[r²SCAN] added Be atom in a-SiN:H (H content 20 at.%), in the +2 charge state, mean over the most stable site of each cell (remark: the glass is a bond-switching model): net atomic charge of Be from Bader analysis = 1.72 e, total magnetization = 0.0 μ_B
[r²SCAN] TiTaN₂ (titanium tantalum nitride) (I4₁/amd, No. 141), interstitial Be (Beᵢ) diffusion, ordered phase of the alloy: net atomic charge of Be from Bader analysis, lowest-energy state = 1.67 e, μ(Be) in the lowest-energy state = 0 μ_B, relaxation volume in the lowest-energy state = 9.8 Å^3, shortest Be–N interatomic distance in the most stable configuration = 1.67 Å
[r²SCAN] VN (vanadium nitride) (P6̄m2, No. 187), interstitial Be (Beᵢ) diffusion: net atomic charge of Be from Bader analysis, lowest-energy state = 1.31 e, μ(Be) in the lowest-energy state = 0 μ_B, relaxation volume in the lowest-energy state = 6.3 Å^3, shortest Be–N interatomic distance in the most stable configuration = 1.59 Å